Calculated properties

bare (001) surface of the monoclinic polymorph of WO3, ordered monolayer of the phosphonic acid C10H6F17O3P (R-PO(OH)2 → RPO3H* + H*, R = 1H,1H,2H,2H-perfluorodecyl, H* on a surface anion)
functional: r2SCAN+rVV10 on rev-vdW-DF2 geometries
remark: not checked against measurements; a small difference, which magnifies errors; at one density or more, protons moved, so the layer isn't quite the equation's product
reaction energy per added molecule (on going from 1.84 to 3.69 per nm², negative if favourable): -2.9 eV

bare Cu(111) surface, inhibitor layer of phenol (bound by phenol → C6H5O* + ½ H2), A = 1.48 nm² per cell
functional: rev-vdW-DF2//r2SCAN+rVV10
remark: r2SCAN+rVV10 missed its lab check on layers' densities and losses; the full layer is bonded otherwise than a lone molecule
reaction energy per added molecule (from 4 to 4.7 per nm²): -0.67 eV
reaction energy per added molecule (from 4.7 to 5.4 per nm²): 0.40 eV

bare Ru(0001) surface, inhibitor layer of C6H6 (bound by C6H6 → C6H6*), A = 1.57 nm² per cell
functional: rev-vdW-DF2//r2SCAN+rVV10
remark: r2SCAN+rVV10 missed its lab check on layers' densities and losses
reaction energy per added molecule (from 0 to 0.6 per nm²): -2.46 eV
reaction energy per added molecule (from 0.6 to 1.3 per nm²): -2.18 eV
reaction energy per added molecule (from 1.3 to 1.9 per nm²): -1.92 eV
reaction energy per added molecule (from 1.9 to 2.5 per nm²): -1.62 eV

a-SiO2 with an OH site density of 4.1 sites/nm², inhibitor layer of benzotriazole (bound by benzotriazole + OH* → C6H4N3* + H2O), A = 1.45 nm² per cell
functional: ωB97M-V//r2SCAN+rVV10
remark: r2SCAN+rVV10 missed its lab check on layers' densities and losses; one patch of a glass that a learned potential made; the slab has a lower form
reaction energy per added molecule (from 0 to 0.7 per nm²): 0.16 eV
reaction energy per added molecule (from 0.7 to 1.4 per nm²): 0.16 eV

Si(100)-(2×1):H with one H per dimer atom, inhibitor layer of aniline (bound by aniline → C6H6N* + H*, opening a bond of the surface), A = 1.18 nm² per cell
functional: optB88-vdW//r2SCAN+rVV10
remark: r2SCAN+rVV10 missed its lab check on layers' densities and losses; this layer may not form
reaction energy per added molecule (from 0 to 0.8 per nm²): -0.77 eV
reaction energy per added molecule (from 0.8 to 1.7 per nm²): -1.12 eV
reaction energy per added molecule (from 1.7 to 2.5 per nm²): -0.58 eV
reaction energy per added molecule (from 2.5 to 3.4 per nm²): -0.71 eV

bare Mo(110) surface, inhibitor layer of (diethylamino)trimethylsilane (bound by SiMe3(NEt2) → C4H10N* + SiC3H9*), A = 1.54 nm² per cell
functional: RPBE//r2SCAN+rVV10
remark: r2SCAN+rVV10 missed its lab check on layers' densities and losses
reaction energy per added molecule (from 0 to 0.7 per nm²): -0.38 eV
reaction energy per added molecule (from 0.7 to 1.3 per nm²): 0.12 eV
reaction energy per added molecule (from 1.3 to 2 per nm²): 4.93 eV

bare (101)-oriented anatase TiO2 substrate, ordered monolayer of the phosphonic acid C11H25O4P (R-PO(OH)2 → RPO3H* + H*, R = 11-hydroxyundecyl, H* on a surface anion)
functional: optB88-vdW on rev-vdW-DF2 geometries
remark: not checked against measurements; a small difference, which magnifies errors; at one density or more, protons moved, so the layer isn't quite the equation's product
reaction energy per added molecule (on going from 3.45 to 5.17 per nm², negative if favourable): -3.0 eV

bare (001) surface of the monoclinic polymorph of HfO2, ordered monolayer of the phosphonic acid C12H11O3P (R-PO(OH)2 → RPO3H* + H*, R = biphenyl-4-yl, H* on a surface anion)
functional: r2SCAN+rVV10 on rev-vdW-DF2 geometries
remark: not checked against measurements; a small difference, which magnifies errors; at one density or more, includes a rearrangement of the surface; at one density or more, protons moved, so the layer isn't quite the equation's product
reaction energy per added molecule (on going from 2.53 to 3.79 per nm², negative if favourable): -3.9 eV

clean α-Al2O3(0001) surface, ordered monolayer of the thiol C11H24S (R-SH → RS* + H*, R = undecyl, H* on a surface anion)
functional: r2SCAN+rVV10 on rev-vdW-DF2 geometries
remark: not checked against measurements; a small difference, which magnifies errors
reaction energy per added molecule (on going from 2.56 to 3.41 per nm², negative if favourable): -2.0 eV
reaction energy per added molecule (on going from 3.41 to 5.11 per nm², negative if favourable): -2.1 eV

pristine W(110), ordered monolayer of the alcohol C8H18O (R-OH → RO* + ½ H2, R = octyl)
functional: r2SCAN+rVV10 on rev-vdW-DF2 geometries
remark: not checked against measurements; a small difference, which magnifies errors
reaction energy per added molecule (on going from 3.54 to 4.04 per nm², negative if favourable): -2.2 eV
reaction energy per added molecule (on going from 4.04 to 4.72 per nm², negative if favourable): -2.0 eV

pristine TiN(100), inhibitor layer of isopropanol (bound by iPrOH → C3H7O* + ½ H2), A = 1.78 nm² per cell
functional: r2SCAN+rVV10
remark: this method missed its lab check on layers' densities and losses; its electronic state is in doubt
reaction energy per added molecule (from 3.4 to 3.9 per nm²): -1.52 eV
reaction energy per added molecule (from 3.9 to 4.5 per nm²): -1.52 eV
reaction energy per added molecule (from 4.5 to 5 per nm²): -1.32 eV
reaction energy per added molecule (from 5 to 5.6 per nm²): -0.01 eV

a-Ta2O5 with an OH site density of 4.7 sites/nm², inhibitor layer of 3-hexyne (bound by hexyne + H* → C6H11*), A = 1.27 nm² per cell
functional: ωB97M-V//r2SCAN+rVV10
remark: r2SCAN+rVV10 missed its lab check on layers' densities and losses; one patch of a glass that a learned potential made; the slab has a lower form; this layer may not form
reaction energy per added molecule (from 0 to 0.8 per nm²): -1.94 eV
reaction energy per added molecule (from 0.8 to 1.6 per nm²): -1.79 eV
reaction energy per added molecule (from 1.6 to 2.4 per nm²): -1.73 eV
reaction energy per added molecule (from 2.4 to 3.1 per nm²): -1.74 eV
reaction energy per added molecule (from 3.1 to 3.9 per nm²): -1.35 eV

amorphous Si3N4 with 4.3 NH2 and 4.3 NH per 100 Å² of surface, inhibitor layer of chlorotrimethylsilane (bound by SiMe3Cl + H* → SiC3H9* + HCl), A = 1.16 nm² per cell
functional: r2SCAN+rVV10
remark: this method missed its lab check on layers' densities and losses; one patch of a glass that a learned potential made; the slab has a lower form; this layer may not form
reaction energy per added molecule (from 0 to 0.9 per nm²): 0.16 eV
reaction energy per added molecule (from 0.9 to 1.7 per nm²): 0.16 eV

hydroxylated m-ZrO2(-111) with 4.5 × 10¹⁴ bridging OH/cm², inhibitor layer of (dimethylamino)trimethylsilane (bound by SiMe3(NMe2) + H* → SiC3H9* + C2H7N), A = 1.33 nm² per cell
functional: optB88-vdW//r2SCAN+rVV10
remark: r2SCAN+rVV10 missed its lab check on layers' densities and losses
reaction energy per added molecule (from 0 to 0.8 per nm²): -1.01 eV
reaction energy per added molecule (from 0.8 to 1.5 per nm²): -1.10 eV
reaction energy per added molecule (from 1.5 to 2.3 per nm²): -1.16 eV
reaction energy per added molecule (from 2.3 to 3 per nm²): -1.00 eV
reaction energy per added molecule (from 3 to 3.8 per nm²): 0.83 eV